Calculated properties

DFT-r2SCAN gives SrFeH8 (strontium iron hydride) (space group P4/nmm) a total magnetic moment per atom of 0.00 μB per atom. DFT-PBE predicts that CrPt5As (chromium platinum arsenide) (space group P4/mmm) has a total magnetic moment per atom of 0.46 μB per atom. r2SCAN+rVV10 gives potassium nonachlorodimolybdate(III) (space group P6_3/m) a total magnetic moment per atom of 0.00 μB per atom. DFT-r2SCAN predicts that Fe3V3O8 (iron vanadium oxide) (space group R-3m) has a total magnetic moment per atom of 0.50 μB per atom. DFT-PBE gives CsSc(SeO3)2 (space group P6_3mc) a total magnetic moment per atom of 0.00 μB per atom. DFT-r2SCAN gives Fe8CoGa intermetallic (space group P4/m) a total magnetic moment per atom of 2.27 μB per atom. r2SCAN+U gives MnAuF5 (manganese gold fluoride) (space group P-1) a total magnetic moment per atom of 0.00 μB per atom. r2SCAN+rVV10 gives SbBrCl2 (space group Pnma) a total magnetic moment per atom of 0.00 μB per atom.